Relaxed structures from a DFT study of interstitial H near the interface of SiO2 on Ge(001)

They can include metastable forms and reference structures, such as a clean host or a free molecule. Learned potentials proposed many of the starting structures, and made any amorphous part.

A periodic cell (Ge96H5O71Si30, charge -1), relaxed in r2SCAN:
202
Lattice="11.3532 0 0 0 11.3532 0 -0.0758 -0.4005 28.642" pbc="T T T"
O 11.311 5.725 0.389
O 5.699 11.244 0.405
Ge 9.808 10.147 0.631
Ge 3.751 3.831 0.724
Ge 6.944 6.919 0.814
Ge 10.23 4.419 0.917
Ge 6.633 1.231 1.13
Ge 2.09 1.958 1.056
Ge 4.515 10.105 1.067
Ge 1.139 6.78 1.205
Ge 8.379 5.47 2.196
Ge 11.158 8.598 2.156
Ge 8.426 -0.012 2.264
Ge 0.073 2.753 2.259
Ge 5.654 8.384 2.326
Ge 2.837 0.003 2.359
Ge 5.323 2.815 2.391
Ge 2.753 5.405 2.39
Ge 9.785 7.049 3.586
Ge 1.328 9.869 3.635
Ge 9.909 1.366 3.652
Ge 6.976 4.103 3.681
Ge 4.169 6.948 3.684
Ge 7.093 9.826 3.721
Ge 4.193 1.294 3.909
Ge 1.315 4.138 3.864
Ge 8.445 2.731 5.094
Ge 5.616 5.569 5.116
Ge 11.203 5.634 5.096
Ge 2.738 8.41 5.062
Ge 8.459 8.395 5.14
Ge 11.293 11.272 5.098
Ge 5.651 11.203 5.187
Ge 2.738 2.713 5.251
Ge 9.821 4.191 6.527
Ge 1.321 7.008 6.525
Ge 7.014 6.988 6.544
Ge 4.159 9.794 6.536
Ge 9.885 9.832 6.532
Ge 1.31 1.298 6.602
Ge 7.061 1.305 6.562
Ge 4.201 4.161 6.571
Ge 11.248 2.764 7.948
Ge 5.582 8.384 7.948
Ge 5.618 2.724 7.973
Ge 2.752 5.579 7.95
Ge 8.417 5.576 7.976
Ge 11.285 8.421 7.978
Ge 2.751 11.223 7.97
Ge 8.464 11.233 7.966
Ge 4.182 1.289 9.378
Ge 9.863 1.33 9.364
Ge 1.342 4.147 9.38
Ge 7.024 4.147 9.401
Ge 4.179 6.979 9.379
Ge 9.851 6.988 9.395
Ge 1.339 9.834 9.413
Ge 7.003 9.808 9.356
Ge 5.595 -0.14 10.792
Ge 11.269 -0.06 10.799
Ge 2.758 2.702 10.799
Ge 8.446 2.708 10.792
Ge 5.588 5.553 10.803
Ge 11.283 5.561 10.804
Ge 2.783 8.41 10.787
Ge 8.41 8.415 10.801
Ge 7.034 1.266 12.19
Ge 4.194 4.104 12.211
Ge 9.881 4.095 12.211
Ge 1.373 7.004 12.184
Ge 6.989 6.989 12.229
Ge 4.175 9.813 12.245
Ge 9.808 9.897 12.186
Ge 1.343 1.306 12.268
Ge 11.293 8.51 13.497
Ge 5.636 2.653 13.603
Ge 2.782 5.544 13.585
Ge 8.435 5.522 13.56
Ge 2.739 -0.15 13.687
Ge 8.391 -0.102 13.707
Ge 11.277 2.705 13.715
Ge 5.556 8.387 13.693
Ge 9.924 6.998 14.797
Ge 7.061 4.074 14.993
Ge 4.182 1.28 15.056
Ge 1.326 4.23 15.068
Ge 4.115 6.964 15.099
Ge 1.326 9.774 15.122
Ge 6.953 9.796 15.138
Ge 9.833 1.291 15.17
Ge 0.364 6.192 16.216
Ge 8.693 8.475 16.234
Ge 3.034 3.019 16.301
Ge 5.461 5.31 16.317
Ge 8.773 3.082 16.437
Ge 2.219 7.866 16.361
Ge 10.995 10.931 16.523
Ge 5.527 -0.115 16.552
H 9.845 4.158 16.6
O 9.926 9.567 16.843
O 4.205 4.208 16.919
O 6.672 0.95 17.386
O 6.453 5.694 17.749
O 8.291 7.629 17.723
O 2.429 2.324 17.829
O 10.863 6.052 17.782
H 2.519 8.192 17.822
O 4.592 10.453 17.871
O 8.363 2.727 18.137
O 5.74 8.132 18.092
O 11.257 -0.006 18.239
Si 6.948 7.088 18.411
Si 7.057 1.913 18.631
O 1.304 4.526 18.728
Si 5.177 9.381 18.948
O 5.856 2.915 18.995
Si 2.207 3.254 19.128
Si 0.172 5.582 19.178
O 8.946 10.521 19.401
Si 10.55 10.713 19.559
O 3.562 3.849 19.742
O 6.388 10 19.796
O 0.851 6.862 19.901
O 11.109 9.237 19.901
O 7.322 1.089 19.989
O 7.278 7.013 20.01
O 4.071 8.816 19.966
O 10.435 4.886 20.13
Si 5.092 3.699 20.161
O 1.526 2.408 20.325
Si 7.635 10.886 20.264
O 5.618 5.19 20.386
O 10.846 0.343 20.807
Si 0.533 8.172 20.797
Si 6.887 5.864 21.091
O 9.567 2.614 21.209
O 8.082 4.791 21.235
Si 9.584 4.228 21.328
O 1.896 8.861 21.337
Si 3.431 8.36 21.374
O 3.387 6.736 21.516
O 5.209 2.99 21.613
O 7.854 10.646 21.841
Si 10.452 1.444 21.913
Si 1.62 2.883 21.878
O 1.676 4.528 21.854
O 11.088 7.66 22.118
Si 2.678 5.654 22.506
O 0.381 2.155 22.592
O 6.452 6.396 22.56
O 4.239 9.058 22.587
O 2.923 2.379 22.667
O 10.283 4.578 22.751
Si 4.28 3.223 22.925
O 9.672 0.696 23.115
Si 8.186 0.089 23.212
O 3.87 4.78 23.181
O 7.176 1.323 23.449
O 1.768 6.537 23.516
O 4.901 0.096 23.615
Si 0.368 7.37 23.592
Si 4.396 9.953 23.933
O 8.269 5.362 24.084
Si 7.071 6.418 24.066
O 5.053 2.648 24.195
Si 9.851 5.141 24.203
Si 5.813 1.24 24.322
O 7.677 7.893 24.279
O 0.636 8.802 24.277
O 10.661 6.518 24.455
O 7.999 10.426 24.455
O 2.948 10.093 24.619
O 5.548 9.301 24.881
Si 7.156 9.191 25.075
O 6.111 6.049 25.32
Si 1.653 9.46 25.337
O 10.079 4.155 25.459
O 6.128 0.887 25.868
O 8.276 2.359 26.075
O 0.84 10.568 26.203
O 2.198 8.285 26.305
Si 9.022 3.688 26.611
O 5.453 3.86 26.591
O 7.521 9.025 26.649
Si 6.332 5.199 26.712
H 9.775 7.873 26.683
Si 7.41 1.213 26.832
O 7.925 4.865 26.86
H 8.235 0.018 26.989
H 4.903 3.62 27.355
Si 8.724 8.419 27.57
Si 0.818 10.872 27.806
Si 2.445 8.369 27.897
O 9.772 3.315 27.984
O 1.679 0.852 28.069
O 5.891 6.015 28.054
O 3.941 8.879 28.214
O 6.989 1.745 28.304
O 10.726 -0.304 28.511
O 2.107 6.937 28.519
O 1.439 9.518 28.503
O 8.215 7.322 28.628

A periodic cell (Ge96H5O71Si30, charge -1), relaxed in r2SCAN:
202
Lattice="11.3532 0 0 0 11.3532 0 -0.0758 -0.4005 28.642" pbc="T T T"
O 5.579 11.145 0.407
O 11.076 5.609 0.596
Ge 9.828 10.094 0.68
H 8.858 2.922 0.938
Ge 10.033 4.015 0.867
Ge 6.998 6.817 0.851
Ge 6.674 1.051 1.034
Ge 3.655 3.661 1.067
Ge 0.989 6.67 1.125
Ge 4.481 9.962 1.13
Ge 2.014 1.819 1.154
Ge 8.527 5.472 2.212
Ge 11.18 8.547 2.179
Ge 0.082 2.725 2.341
Ge 8.431 11.264 2.296
Ge 5.495 2.717 2.358
Ge 2.687 5.463 2.397
Ge 5.687 8.286 2.359
Ge 2.86 11.266 2.42
Ge 9.812 7.052 3.637
Ge 9.914 1.312 3.677
Ge 7.036 4.14 3.658
Ge 4.175 6.911 3.718
Ge 1.319 9.823 3.675
Ge 7.107 9.761 3.75
Ge 4.248 1.271 3.89
Ge 1.344 4.113 3.895
Ge 8.455 2.717 5.086
Ge 5.622 5.515 5.131
Ge 11.232 5.621 5.12
Ge 2.745 8.377 5.093
Ge 11.283 11.228 5.134
Ge 8.486 8.374 5.187
Ge 5.679 11.176 5.197
Ge 2.793 2.695 5.254
Ge 9.842 4.165 6.528
Ge 4.176 9.775 6.543
Ge 1.34 1.274 6.59
Ge 7.088 1.289 6.566
Ge 4.228 4.127 6.608
Ge 1.341 6.979 6.56
Ge 7.026 6.954 6.552
Ge 9.897 9.804 6.584
Ge 11.278 2.745 7.943
Ge 5.65 2.696 7.995
Ge 2.777 5.556 7.974
Ge 8.44 5.55 7.983
Ge 5.602 8.365 7.954
Ge 11.306 8.394 8.01
Ge 2.771 11.205 7.976
Ge 8.481 11.226 7.988
Ge 4.203 1.268 9.389
Ge 9.888 1.323 9.369
Ge 1.36 4.128 9.391
Ge 7.051 4.129 9.416
Ge 4.199 6.968 9.393
Ge 9.866 6.963 9.413
Ge 1.363 9.819 9.426
Ge 7.021 9.794 9.365
Ge 11.29 -0.068 10.8
Ge 2.781 2.689 10.805
Ge 8.476 2.699 10.805
Ge 5.615 5.547 10.809
Ge 11.304 5.542 10.819
Ge 2.805 8.4 10.803
Ge 8.429 8.402 10.809
Ge 5.616 11.197 10.804
Ge 7.054 1.26 12.198
Ge 4.217 4.1 12.211
Ge 9.902 4.085 12.229
Ge 1.388 6.995 12.195
Ge 7.009 6.982 12.241
Ge 9.827 9.893 12.183
Ge 1.359 1.298 12.267
Ge 4.202 9.801 12.258
Ge 11.299 8.505 13.499
Ge 5.657 2.655 13.609
Ge 2.812 5.543 13.59
Ge 8.454 5.515 13.568
Ge 2.755 -0.156 13.677
Ge 8.418 -0.107 13.709
Ge 11.3 2.694 13.723
Ge 5.587 8.386 13.711
Ge 9.921 7.004 14.808
Ge 4.186 1.282 15.04
Ge 7.09 4.068 15.007
Ge 1.348 4.228 15.063
Ge 4.151 6.957 15.112
Ge 1.352 9.765 15.107
Ge 9.857 1.277 15.178
Ge 6.99 9.801 15.153
Ge 0.387 6.201 16.185
Ge 3.051 3.023 16.298
Ge 5.502 5.311 16.34
Ge 8.707 8.472 16.286
Ge 8.801 3.069 16.446
Ge 2.245 7.862 16.353
Ge 5.537 -0.1 16.525
Ge 11.034 10.913 16.511
H 9.879 4.139 16.615
O 4.229 4.209 16.904
O 9.985 9.536 16.856
O 6.618 1.022 17.366
O 10.854 6.103 17.735
O 2.424 2.354 17.83
O 6.491 5.689 17.785
O 8.257 7.697 17.802
H 2.518 8.19 17.819
O 4.595 10.443 17.823
O 8.371 2.722 18.143
O 5.666 8.072 18.136
O -0.01 -0.014 18.217
Si 6.927 7.093 18.471
Si 7.026 1.963 18.619
O 1.24 4.535 18.722
Si 5.171 9.393 18.922
O 5.868 3.017 18.977
Si 2.192 3.299 19.115
Si 0.113 5.609 19.143
O 8.966 10.674 19.293
Si 10.568 10.764 19.525
O 3.544 3.959 19.667
O 6.451 9.989 19.682
O 0.773 6.877 19.906
O 11.025 9.264 19.914
O 7.233 1.115 19.974
O 10.325 4.903 20.024
O 4.068 8.942 19.994
Si 5.056 3.767 20.13
O 7.246 7.032 20.079
Si 7.645 10.925 20.18
O 1.573 2.442 20.338
O 5.568 5.244 20.46
O 10.873 0.398 20.769
Si 0.479 8.203 20.788
O 9.534 2.634 21.192
Si 6.852 5.885 21.168
Si 9.54 4.252 21.269
O 8.024 4.78 21.253
O 1.854 8.902 21.288
Si 3.393 8.421 21.358
O 5.113 2.986 21.548
O 3.366 6.793 21.452
O 7.9 10.63 21.74
O 1.67 4.581 21.829
Si 10.438 1.473 21.887
Si 1.601 2.936 21.886
O 11.066 7.713 22.134
Si 2.675 5.716 22.458
O 0.346 2.213 22.573
O 10.307 4.678 22.628
O 4.164 9.074 22.62
O 2.876 2.452 22.736
O 6.455 6.371 22.672
Si 4.252 3.285 22.89
Si 8.183 0.061 23.129
O 9.666 0.687 23.072
O 3.876 4.85 23.132
O 7.162 1.299 23.311
O 4.844 0.149 23.518
O 1.793 6.608 23.48
Si 0.38 7.416 23.589
Si 4.337 10.023 23.924
O 5.1 2.727 24.122
Si 9.923 5.147 24.122
O 8.344 5.379 24.097
Si 5.8 1.275 24.176
Si 7.056 6.313 24.196
O 0.635 8.841 24.289
O 7.959 10.366 24.33
O 10.711 6.52 24.451
O 7.501 7.811 24.566
O 2.898 10.21 24.618
O 5.482 9.419 24.907
Si 7.084 9.262 25.128
O 10.229 4.041 25.245
Si 1.646 9.508 25.35
O 6.181 5.684 25.427
O 6.127 0.978 25.73
O 8.374 2.348 26.075
O 0.805 10.573 26.238
O 2.258 8.339 26.281
Si 9.316 3.609 26.521
H 9.638 7.95 26.642
Si 6.933 1.975 26.73
O 7.516 9.331 26.692
O 6.088 3.372 26.841
Si 6.626 4.908 26.816
O 8.259 4.823 26.9
Si 8.641 8.53 27.57
O 10.254 3.266 27.755
Si 0.809 10.839 27.845
Si 2.371 8.27 27.892
O 1.694 0.806 28.124
O 7.178 1.265 28.133
O 6.032 5.641 28.14
H 3.92 3.591 28.264
O 1.838 6.828 28.34
O 3.875 8.608 28.363
O 7.998 7.429 28.531
O 1.436 9.472 28.506
O 10.74 -0.334 28.586

A periodic cell (Ge96H5O71Si30, net moment 1 μB), relaxed in r2SCAN:
202
Lattice="11.3532 0 0 0 11.3532 0 -0.0758 -0.4005 28.642" pbc="T T T"
O 11.254 5.582 0.38
O 5.61 11.234 0.369
Ge 9.782 10.137 0.668
Ge 7.066 6.855 0.828
Ge 6.703 1.113 1.032
Ge 3.623 3.705 1.048
Ge 10.11 4.328 0.964
Ge 1.975 1.863 1.144
Ge 1.032 6.724 1.139
Ge 4.497 10.053 1.081
Ge 11.148 8.58 2.165
Ge 5.476 2.766 2.334
Ge 8.463 5.545 2.347
Ge 5.697 8.345 2.295
Ge 8.427 11.304 2.32
Ge 0.036 2.769 2.355
Ge 2.676 5.478 2.43
Ge 2.855 11.314 2.406
Ge 9.901 1.345 3.707
Ge 6.997 4.138 3.711
Ge 4.193 6.955 3.69
Ge 9.835 7.102 3.697
Ge 1.325 9.846 3.657
Ge 7.095 9.787 3.75
Ge 4.25 1.307 3.881
Ge 1.332 4.132 3.922
Ge 8.45 2.741 5.125
Ge 5.606 5.562 5.146
Ge 2.757 8.41 5.081
Ge 11.293 11.25 5.133
Ge 11.242 5.647 5.156
Ge 8.478 8.427 5.215
Ge 5.673 11.209 5.195
Ge 2.802 2.718 5.266
Ge 4.174 9.808 6.547
Ge 1.343 1.297 6.596
Ge 7.077 1.309 6.588
Ge 4.221 4.163 6.624
Ge 9.837 4.198 6.552
Ge 1.357 7.017 6.57
Ge 7.024 6.987 6.567
Ge 9.898 9.849 6.604
Ge 8.479 -0.093 8.012
Ge 5.646 2.727 8.009
Ge 11.28 2.769 7.953
Ge 2.775 5.588 7.994
Ge 8.436 5.583 8.001
Ge 5.597 8.398 7.964
Ge 11.309 8.426 8.017
Ge 2.769 11.23 7.987
Ge 4.201 1.294 9.4
Ge 9.889 1.355 9.385
Ge 1.357 4.155 9.405
Ge 7.052 4.154 9.43
Ge 4.202 6.997 9.406
Ge 9.87 6.993 9.424
Ge 1.364 9.845 9.44
Ge 7.019 9.819 9.38
Ge 5.613 -0.131 10.817
Ge 11.29 -0.043 10.811
Ge 2.779 2.713 10.816
Ge 8.477 2.725 10.822
Ge 5.616 5.572 10.819
Ge 11.3 5.567 10.834
Ge 2.805 8.425 10.817
Ge 8.43 8.427 10.821
Ge 7.056 1.28 12.21
Ge 4.221 4.122 12.218
Ge 9.901 4.108 12.247
Ge 1.388 7.019 12.208
Ge 9.826 9.919 12.195
Ge 1.359 1.32 12.279
Ge 7.011 7.003 12.25
Ge 4.201 9.825 12.274
Ge 11.3 8.535 13.51
Ge 5.66 2.676 13.617
Ge 8.45 5.536 13.583
Ge 2.816 5.561 13.594
Ge 2.755 -0.132 13.693
Ge 8.415 -0.09 13.726
Ge 11.299 2.711 13.735
Ge 5.589 8.403 13.72
Ge 9.925 7.025 14.809
Ge 7.087 4.086 15.023
Ge 4.196 1.301 15.052
Ge 1.358 4.24 15.064
Ge 4.154 6.972 15.119
Ge 1.35 9.792 15.126
Ge 9.855 1.297 15.193
Ge 6.992 9.807 15.169
Ge 0.4 6.217 16.167
Ge 3.054 3.036 16.309
Ge 8.712 8.475 16.302
Ge 5.492 5.321 16.357
Ge 2.248 7.881 16.352
Ge 5.538 -0.094 16.537
Ge 8.799 3.088 16.463
Ge 11.024 10.934 16.536
H 9.873 4.162 16.635
O 4.219 4.227 16.935
O 9.984 9.547 16.866
O 6.638 1.007 17.383
O 10.871 6.11 17.715
O 2.42 2.344 17.827
O 6.48 5.701 17.798
O 8.276 7.683 17.815
H 2.514 8.192 17.823
O 4.587 10.456 17.831
O 5.697 8.108 18.119
O 11.298 0.006 18.247
O 8.369 2.731 18.157
Si 6.93 7.105 18.475
Si 7.035 1.953 18.635
O 1.282 4.553 18.7
Si 5.157 9.398 18.925
O 5.863 2.992 18.993
Si 2.179 3.282 19.116
Si 0.122 5.594 19.116
O 8.936 10.616 19.331
Si 10.54 10.742 19.546
O 3.533 3.877 19.732
O 6.395 10.007 19.742
O 10.322 4.846 19.947
O 0.755 6.85 19.918
O 11.035 9.247 19.903
O 7.255 1.113 19.991
O 4.038 8.895 19.96
O 7.22 7.04 20.089
Si 5.061 3.734 20.158
Si 7.623 10.914 20.215
O 1.487 2.447 20.316
O 5.553 5.225 20.458
O 10.833 0.355 20.811
Si 0.468 8.181 20.788
O 9.52 2.615 21.189
Si 9.535 4.232 21.205
O 8.023 4.772 21.21
Si 6.841 5.868 21.156
Si 3.385 8.376 21.335
O 1.847 8.863 21.302
O 3.364 6.749 21.437
O 5.162 2.98 21.592
O 1.651 4.564 21.842
O 7.875 10.631 21.779
Si 10.415 1.459 21.905
Si 1.574 2.919 21.869
O 11.046 7.698 22.134
O 10.32 4.698 22.544
Si 2.67 5.689 22.457
O 0.328 2.199 22.584
O 4.178 9.025 22.59
O 2.871 2.416 22.672
O 6.464 6.326 22.68
Si 4.237 3.251 22.896
O 9.631 0.71 23.109
O 3.857 4.815 23.148
Si 8.158 0.058 23.167
O 7.117 1.275 23.378
O 4.819 0.092 23.529
O 1.801 6.611 23.471
Si 0.377 7.396 23.578
Si 4.334 9.952 23.904
Si 9.95 5.117 24.046
O 8.371 5.329 24.081
Si 5.74 1.223 24.215
O 5.024 2.667 24.162
Si 7.093 6.279 24.187
O 0.59 8.82 24.295
O 10.734 6.467 24.443
O 7.956 10.351 24.37
O 7.545 7.778 24.549
O 2.896 10.128 24.602
O 5.484 9.345 24.885
O 10.258 3.945 25.119
Si 7.085 9.214 25.12
Si 1.621 9.482 25.334
O 6.276 5.65 25.462
O 6.045 0.912 25.785
O 8.326 2.209 25.926
O 0.816 10.588 26.213
Si 9.319 3.428 26.318
O 2.187 8.313 26.295
H 9.735 8.081 26.611
Si 6.918 1.912 26.712
O 7.484 9.257 26.701
O 6.122 3.328 26.828
Si 6.722 4.84 26.821
O 8.367 4.64 26.881
O 10.345 2.849 27.469
Si 8.673 8.52 27.544
H 10.218 1.914 27.688
Si 0.787 10.856 27.816
Si 2.383 8.334 27.892
O 1.635 0.843 28.115
O 7.321 1.326 28.153
H 3.883 3.652 28.247
O 6.159 5.558 28.163
O 3.886 8.772 28.273
O 1.972 6.886 28.438
O 8.162 7.281 28.428
O 10.678 -0.295 28.494
O 1.397 9.5 28.509

A periodic cell (Ge96H5O71Si30, net moment 1 μB), relaxed in r2SCAN:
202
Lattice="11.3532 0 0 0 11.3532 0 -0.0758 -0.4005 28.642" pbc="T T T"
O 0.001 5.692 0.366
O 5.655 11.22 0.372
Ge 9.836 10.123 0.644
Ge 6.955 6.876 0.803
Ge 10.282 4.378 0.881
Ge 4.523 10.046 1.047
Ge 6.705 1.121 1.055
Ge 2.02 1.85 1.107
Ge 3.658 3.698 1.056
Ge 1.148 6.791 1.152
Ge 8.443 5.467 2.16
Ge 11.178 8.577 2.154
Ge 0.065 2.74 2.294
Ge 5.666 8.338 2.318
Ge 8.447 11.278 2.282
Ge 5.471 2.732 2.372
Ge 2.717 5.468 2.441
Ge 2.87 11.293 2.374
Ge 9.827 7.024 3.587
Ge 1.339 9.841 3.647
Ge 9.909 1.332 3.663
Ge 7.036 4.116 3.666
Ge 4.201 6.944 3.716
Ge 7.104 9.779 3.725
Ge 4.234 1.272 3.887
Ge 1.327 4.114 3.887
Ge 8.467 2.721 5.098
Ge 5.647 5.545 5.121
Ge 11.23 5.621 5.117
Ge 2.754 8.398 5.082
Ge 8.487 8.365 5.139
Ge 11.307 11.25 5.105
Ge 2.782 2.695 5.246
Ge 5.679 11.183 5.186
Ge 9.843 4.175 6.535
Ge 1.345 6.994 6.543
Ge 4.18 9.787 6.541
Ge 9.904 9.809 6.538
Ge 1.339 1.281 6.594
Ge 7.084 1.291 6.562
Ge 4.231 4.142 6.578
Ge 7.042 6.969 6.55
Ge 11.278 2.75 7.946
Ge 5.606 8.375 7.948
Ge 5.644 2.707 7.981
Ge 2.781 5.565 7.957
Ge 8.443 5.561 7.986
Ge 11.305 8.407 7.989
Ge 2.772 11.212 7.975
Ge 8.486 11.219 7.967
Ge 4.203 1.278 9.384
Ge 9.886 1.319 9.36
Ge 1.366 4.136 9.384
Ge 7.048 4.135 9.409
Ge 4.202 6.972 9.383
Ge 9.871 6.977 9.406
Ge 1.361 9.823 9.418
Ge 7.025 9.8 9.36
Ge 5.616 -0.149 10.797
Ge 11.289 -0.068 10.799
Ge 2.781 2.695 10.803
Ge 8.471 2.697 10.795
Ge 5.612 5.55 10.806
Ge 11.307 5.551 10.811
Ge 2.803 8.401 10.794
Ge 8.43 8.407 10.806
Ge 7.052 1.263 12.194
Ge 4.215 4.104 12.212
Ge 9.902 4.088 12.216
Ge 1.389 6.999 12.194
Ge 7.008 6.985 12.237
Ge 9.827 9.893 12.186
Ge 1.359 1.3 12.265
Ge 4.198 9.806 12.25
Ge 11.302 8.506 13.504
Ge 5.655 2.657 13.606
Ge 2.806 5.543 13.591
Ge 8.453 5.516 13.562
Ge 2.754 -0.154 13.68
Ge 8.411 -0.107 13.707
Ge 11.297 2.698 13.717
Ge 5.579 8.387 13.705
Ge 9.925 7 14.807
Ge 4.189 1.284 15.043
Ge 7.083 4.074 15.002
Ge 1.343 4.229 15.067
Ge 4.14 6.961 15.111
Ge 1.346 9.771 15.119
Ge 6.979 9.8 15.149
Ge 9.849 1.283 15.169
Ge 0.376 6.193 16.206
Ge 3.049 3.022 16.302
Ge 5.49 5.314 16.337
Ge 8.702 8.47 16.271
Ge 8.795 3.075 16.439
Ge 2.234 7.862 16.361
Ge 5.534 -0.102 16.535
Ge 11.017 10.925 16.517
H 9.874 4.144 16.6
O 9.971 9.542 16.84
O 4.223 4.212 16.91
O 6.638 0.998 17.374
O 2.434 2.339 17.83
O 6.476 5.696 17.777
O 10.852 6.063 17.759
O 8.275 7.671 17.778
H 2.524 8.191 17.823
O 4.587 10.447 17.83
O 8.374 2.725 18.135
O 5.702 8.105 18.119
O 11.282 0.006 18.226
Si 6.937 7.097 18.455
Si 7.042 1.949 18.623
O 1.275 4.529 18.723
Si 5.161 9.393 18.929
O 5.872 2.987 18.986
Si 2.202 3.276 19.123
Si 0.141 5.588 19.163
O 8.937 10.594 19.337
Si 10.541 10.742 19.535
O 3.554 3.907 19.707
O 6.394 10.011 19.744
O 0.806 6.871 19.898
O 11.058 9.252 19.885
O 7.275 1.114 19.98
O 4.045 8.888 19.966
Si 5.077 3.742 20.148
O 10.39 4.884 20.092
O 7.257 7.032 20.061
Si 7.626 10.913 20.217
O 1.548 2.422 20.331
O 5.593 5.224 20.442
O 10.835 0.365 20.79
Si 0.49 8.191 20.778
Si 6.872 5.879 21.145
O 9.538 2.622 21.222
Si 9.566 4.238 21.313
O 8.062 4.798 21.261
O 1.853 8.887 21.312
Si 3.392 8.401 21.354
O 3.363 6.775 21.476
O 5.159 2.992 21.584
O 1.66 4.555 21.837
O 7.863 10.647 21.786
Si 10.432 1.45 21.91
Si 1.601 2.908 21.881
O 11.05 7.693 22.108
Si 2.658 5.695 22.469
O 0.358 2.173 22.583
O 6.465 6.371 22.646
O 4.182 9.083 22.592
O 2.892 2.425 22.706
O 10.301 4.618 22.711
Si 4.254 3.273 22.9
O 9.656 0.682 23.107
O 3.859 4.833 23.149
Si 8.168 0.068 23.172
O 7.158 1.309 23.399
O 1.758 6.584 23.482
O 4.852 0.138 23.576
Si 0.354 7.408 23.569
Si 4.338 10.001 23.918
O 8.316 5.341 24.135
Si 5.784 1.276 24.241
O 5.07 2.719 24.16
Si 9.904 5.15 24.179
Si 7.047 6.312 24.168
O 0.608 8.84 24.263
O 10.67 6.545 24.449
O 7.939 10.366 24.373
O 7.527 7.801 24.537
O 2.893 10.175 24.604
O 5.469 9.369 24.903
Si 7.07 9.229 25.124
Si 1.625 9.493 25.319
O 10.221 4.134 25.4
O 6.12 5.726 25.384
O 6.086 1.015 25.817
O 8.291 2.454 26.061
O 0.806 10.57 26.222
O 2.21 8.312 26.261
H 9.403 -0.089 26.436
Si 9.204 3.695 26.583
H 9.647 7.947 26.623
O 7.467 9.255 26.704
Si 6.877 2.064 26.768
Si 6.538 4.991 26.791
O 6.013 3.453 26.863
O 8.171 4.926 26.93
Si 8.651 8.523 27.552
Si 0.836 10.857 27.821
O 9.949 3.241 27.936
Si 2.463 8.348 27.851
O 1.708 0.84 28.077
O 5.949 5.782 28.086
O 7.224 1.475 28.217
O 3.967 8.811 28.196
H 3.936 3.653 28.263
O 2.103 6.907 28.448
O 1.482 9.501 28.491
O 10.789 -0.309 28.608
O 8.09 7.427 28.585
